First-principles data

Calculations on Cl substituting for Br in FrMnBr3 (P63/mmc) (1 in 18) with r2SCAN meta-GGA (remark: not the ground state) yield a total spin moment per cell of 30 μB and a maximum spin magnetic moment on a single atom of 4.601 μB.
With SG4, we obtain for Ti2IrPdCu2Al2 (P-4m2) a density of states within about 0.4 eV of the Fermi energy of 0.550 states/eV per atom.
With SOGGA, we obtain for Cd on the In site (Cd_{In}) in Ga3InBa2Ge4 (No. 115) (substitution level 1/4) a density of states within about 0.4 eV of the Fermi energy of 0.355 states/eV per atom.
With GGA-PBEsol, we obtain for the AlPt2Mg(100) surface (No. 139) (slab thickness = 4.1 Å) a WF of 4.17 eV.
With OFR2, we obtain for Ni2IrGe2Si (No. 99) a V/N of 13.6 Å^3/atom.
Calculations on Si on the Al site (Si_{Al}) (site 2 of 2) in Al3Pt12Nb (No. 123) (substitution level 1/6) with GGA-PBEsol yield a density of states within about 0.4 eV of the Fermi energy of 0.450 states/eV per atom.
Calculations on a neutral Zn vacancy (next to 4 Se) in BeZn2Se2Te (P3m1) (24-atom cell, from the pure elements) with GGA-PBEsol yield a formation enthalpy of 2.82 eV.
With PET-MAD-S 1.6 (machine-learned potential), we obtain for Al on the Nb site (Al_{Nb}) in A15 PtNb3 (substitution level 1/24) a substitutional energy of -0.52 eV.